{"formula": "CH3O on the Rh(211) surface at a hexafluoroacetylacetonate precoverage of 1.7 nm⁻²", "case": "1.78 nm² cell, hfac: hexafluoroacetylacetonate", "xc": "r²SCAN+rVV10//rev-vdW-DF2", "remark": "the same calculation in rev-vdW-DF2 missed its lab check on clean surfaces; the layer has a lower arrangement that the search missed; the search may have missed a lower arrangement of the layer; the slab's lower magnetic state isn't used; the clean surface's cell may differ in width", "ΔΔE_ads vs. clean surface (positive = weaker binding) [eV]": 0.00}
{"formula": "bare Al(111)", "case": "ordered monolayer of the alkyne C14H26 (R-C≡CH → RCC* + ½ H2, R = dodecyl), 4.84 molecules per nm², 1 per cell", "xc": "rev-vdW-DF2", "N_gauche in the tails [per cell]": 0, "average number of bonds to the surface [per molecule]": 2, "average adsorbate–substrate bond length d(C–Al) [Å]": 2.17}